Simulation summary

[HSE06] InCdAgS3 [C222_1]: magnetization M = 0.00 Bohr magnetons per atom